## ordered Sn<sub>0.75</sub>Ge<sub>0.25</sub>O<sub>2</sub> [P2], +2% uniaxial strain along [010]
rigid-ion Morse (force field) results
total energy per atom referenced to zero strain: 3.595 meV per atom
uniaxial stress σ (positive in tension): 5.110 GPa

## SnGeSb<sub>2</sub>Te<sub>5</sub> [R3m], -3.6% biaxial strain in the (0001) plane
rev-vdW-DF2 results
total energy per atom referenced to zero strain: 18.29 meV per atom
direction-averaged in-plane stress σ<sub>ip</sub> (positive for tension): -2.460 GPa

## In3GaAl2Sb6 [Cm], +0.8% biaxial strain in the (100) plane
PBEsol results
total energy per atom referenced to zero strain: 1.143 meV per atom
direction-averaged in-plane stress σ<sub>ip</sub> (positive for tension): 0.730 GPa

## SrCu2As2 [P-3m1], +1.2% biaxial strain in the (0001) plane
CHGNet 0.3.0 (machine-learned potential) results
total energy per atom referenced to zero strain: 0.784 meV per atom
direction-averaged in-plane stress σ<sub>ip</sub> (positive for tension): 0.489 GPa

## Ba<sub>2</sub>PCl [R-3m], +4.5% uniaxial strain along [1-100]
PBE results
total energy per atom referenced to zero strain: 10.32 meV per atom
uniaxial stress σ (positive in tension): 2.000 GPa

## beta-silicon nitride, -0.8% biaxial strain in the (0001) plane
PET-OMAD-S (machine-learned potential) results
total energy per atom referenced to zero strain: 2.216 meV per atom
direction-averaged in-plane stress σ<sub>ip</sub> (positive for tension): -4.257 GPa

## monoclinic gallium oxide, -0.75% biaxial strain in the (010) plane
MACE-MPA-0 (machine-learned potential) results
total energy per atom referenced to zero strain: 1.177 meV per atom
direction-averaged in-plane stress σ<sub>ip</sub> (positive for tension): -2.325 GPa

## NiCoFe<sub>2</sub> [P4/mmm], -2% biaxial strain in the (001) plane
PET-OMat-S (machine-learned potential) results
total energy per atom referenced to zero strain: 4.580 meV per atom
direction-averaged in-plane stress σ<sub>ip</sub> (positive for tension): -2.652 GPa

## BiSbTe3, sheet, +4.5% biaxial strain in its plane
LDA results
total energy per atom referenced to zero strain: 27.92 meV per atom
mean normal membrane stress (tension positive): 2.916 N/m

## PbAs<sub>2</sub>S<sub>4</sub> [Pnma], -0.75% biaxial strain in the (010) plane
PBE results
total energy per atom referenced to zero strain: 0.416 meV per atom
direction-averaged in-plane stress σ<sub>ip</sub> (positive for tension): -0.280 GPa

## rhombohedral germanium telluride, +2.4% uniaxial strain along [0001], other dimensions held
RPBE results
total energy per atom referenced to zero strain: 0.732 meV per atom
uniaxial stress σ (positive in tension): 0.478 GPa

## Fe2Co2PtNi7 [Pmm2], +3% biaxial strain in the (001) plane
PET-OMat-S (machine-learned potential) results
total energy per atom referenced to zero strain: 12.69 meV per atom
direction-averaged in-plane stress σ<sub>ip</sub> (positive for tension): 5.597 GPa

## PdCs<sub>2</sub>F<sub>6</sub> [Fm-3m], -2% uniaxial strain along [111]
PET-OMAD-S (machine-learned potential) results
total energy per atom referenced to zero strain: 0.445 meV per atom
uniaxial stress σ (positive in tension): -0.359 GPa

## Bi<sub>2</sub>LaLi<sub>3</sub> [P-3m1], -2% biaxial strain in the (0001) plane
r²SCAN+D3(BJ)-ATM results
total energy per atom referenced to zero strain: 5.958 meV per atom
direction-averaged in-plane stress σ<sub>ip</sub> (positive for tension): -2.046 GPa

## Ba2TiMnSb4 [I-4m2], +0.75% shear strain between [110] and [001]
MACE-MPA-0 (machine-learned potential) results
total energy per atom referenced to zero strain: -0.886 meV per atom
shear stress σ<sub>s</sub>: 0.116 GPa

## HfVN2 [Pmmm], -2.25% biaxial strain in the (001) plane
SevenNet-0 (machine-learned potential) results
total energy per atom referenced to zero strain: 19.73 meV per atom
direction-averaged in-plane stress σ<sub>ip</sub> (positive for tension): -14.38 GPa

## wurtzite zinc selenide [P6<sub>3</sub>mc], +2% biaxial strain in the (0001) plane
Stillinger-Weber (force field) results
total energy per atom referenced to zero strain: 6.589 meV per atom
direction-averaged in-plane stress σ<sub>ip</sub> (positive for tension): 2.382 GPa

## ZnGaScO<sub>4</sub> [R3m], -1.5% uniaxial strain along [11-20]
PBE results
total energy per atom referenced to zero strain: 1.534 meV per atom
uniaxial stress σ (positive in tension): -2.674 GPa

## mercury telluride [P3<sub>2</sub>21], +0.75% biaxial strain in the (0001) plane
PBE results
total energy per atom referenced to zero strain: 0.044 meV per atom
direction-averaged in-plane stress σ<sub>ip</sub> (positive for tension): 0.156 GPa

## ordered Ga<sub>0.75</sub>Al<sub>0.25</sub>N [Pmc2<sub>1</sub>], -3% uniaxial strain along [100]
PET-OMAD-S (machine-learned potential) results
total energy per atom referenced to zero strain: 9.233 meV per atom
uniaxial stress σ (positive in tension): -8.857 GPa

## delta′-dititanium nitride, +1% biaxial strain in the (001) plane
PET-OMAD-S (machine-learned potential) results
total energy per atom referenced to zero strain: 3.012 meV per atom
direction-averaged in-plane stress σ<sub>ip</sub> (positive for tension): 3.830 GPa

## tetragonal BaTiO3 [P4mm], -3.6% biaxial strain in the (001) plane, other dimensions held
PET-MAD-S 1.6 (machine-learned potential) results
total energy per atom referenced to zero strain: 45.54 meV per atom
direction-averaged in-plane stress σ<sub>ip</sub> (positive for tension): -17.30 GPa

## Sn<sub>2</sub>CuAg<sub>5</sub> [Pmm2], -2% biaxial strain in the (010) plane
vdW-DF-cx results
remark: doubtful
total energy per atom referenced to zero strain: 6.629 meV per atom

## ordered Ge<sub>0.25</sub>Si<sub>0.75</sub>O<sub>2</sub> [C2], -2.4% biaxial strain in the (001) plane
PET-OMAD-S (machine-learned potential) results
total energy per atom referenced to zero strain: 2.659 meV per atom
direction-averaged in-plane stress σ<sub>ip</sub> (positive for tension): -1.274 GPa

## ordered Mg<sub>0.5</sub>Zn<sub>0.5</sub>O [P-4m2], +2.4% biaxial strain in the (100) plane
PET-MAD-S 1.6+D3(BJ) (machine-learned potential) results
total energy per atom referenced to zero strain: 9.683 meV per atom
direction-averaged in-plane stress σ<sub>ip</sub> (positive for tension): 5.571 GPa

## TmNi2B2C [I4/mmm], +4.5% shear strain between [001] and [100]
PET-OMat-S (machine-learned potential) results
total energy per atom referenced to zero strain: 3.689 meV per atom
shear stress σ<sub>s</sub>: 2.571 GPa

## Sn<sub>5</sub>Ge<sub>5</sub>Si<sub>2</sub> [Cm], +1.8% shear strain between [100] and [010]
GFN1-xTB (tight binding) results
total energy per atom referenced to zero strain: 0.753 meV per atom
shear stress σ<sub>s</sub>: 0.481 GPa

## TaBiBa<sub>2</sub>O<sub>6</sub> [Pmm2], +1.5% biaxial strain in the (001) plane
PET-OMAD-S (machine-learned potential) results
total energy per atom referenced to zero strain: 1.722 meV per atom
direction-averaged in-plane stress σ<sub>ip</sub> (positive for tension): 0.922 GPa

## ordered Si<sub>0.5</sub>Ge<sub>0.5</sub> [R-3m], -1.5% biaxial strain in the (11-20) plane, other dimensions held
MACE-MPA-0 (machine-learned potential) results
total energy per atom referenced to zero strain: 6.050 meV per atom
direction-averaged in-plane stress σ<sub>ip</sub> (positive for tension): -3.092 GPa

## Mg4S3Te [Pm], +2.25% uniaxial strain along [010], other dimensions held
PET-MAD-S 1.6 (machine-learned potential) results
total energy per atom referenced to zero strain: 3.063 meV per atom
uniaxial stress σ (positive in tension): 1.698 GPa

## pyrite-type magnesium ditelluride, -1.5% biaxial strain in the (111) plane
PET-OMat-S+D3(BJ) (machine-learned potential) results
total energy per atom referenced to zero strain: 3.693 meV per atom
direction-averaged in-plane stress σ<sub>ip</sub> (positive for tension): -1.414 GPa

## cadmium metaarsenate [P-31m], +1% biaxial strain in the (0001) plane
PBEsol results
total energy per atom referenced to zero strain: 2.588 meV per atom
direction-averaged in-plane stress σ<sub>ip</sub> (positive for tension): 3.917 GPa